elementary step HCHO* → CH2* + O* over Ru(0001) in the presence of 1.3 adsorbed PhEt molecules per nm², 1.59 nm² cell, PhEt: ethylbenzene / harmonic transition-state theory on rev-vdW-DF2 (remark: this method missed its lab check on clean surfaces' barriers; any barrier to entering the layer is left out) / log10 of the reactive uptake coefficient at 300 °C, excluding site blocking by the layer -0.1
splitting of surface-bound CH3OH into surface-bound CH2OH and H on the iridium (111) surface already carrying 1.9 cyclopentadienyl ligands per square nanometer, supercell area of 1.61 nm² / harmonic transition-state theory on rev-vdW-DF2 (remark: this method missed its lab check on clean surfaces' barriers; the layer has a lower arrangement that the search missed; any barrier to entering the layer is left out) / log10 of the reactive uptake coefficient at 300 °C, excluding site blocking by the layer -4.7
(CH3)3CNH2* → CH3C(CH2)(CH3)NH2* + H* on EtCp-precovered Rh(111) (1.9 EtCp/nm²), supercell area of 1.57 nm² / harmonic transition-state theory on rev-vdW-DF2 (remark: this method missed its lab check on clean surfaces' barriers; any barrier to entering the layer is left out; may be too fast, as any rise to the separated fragments isn't counted) / log10 of the reactive uptake coefficient at 300 °C, excluding site blocking by the layer -1.7
the reaction Mo(acac)3* → Mo(CH3C(O)CC(CH3)O)(acac)2* + H* on Mo(110) precovered with 3.4 C2H5 per nm², 1.75 nm² cell, acac: acetylacetonate / harmonic transition-state theory on RPBE//rev-vdW-DF2 (remark: may be too fast, as any rise to the separated fragments isn't counted) / log10 of the reactive uptake coefficient at 300 °C, excluding site blocking by the layer -30.9